Simulation summary

LDA run on HCdOCl [P63mc], N substituting for O, 1 in 8 finished: total spin magnetic moment of the cell = 1 Bohr magnetons, maximum atom-resolved spin moment = 0.223 Bohr magnetons
PBE run on InAlO3 [P63/mmc], neutral Al vacancy, 30-atom cell finished: total spin magnetic moment of the cell = 3 Bohr magnetons, maximum atom-resolved spin moment = 0.341 Bohr magnetons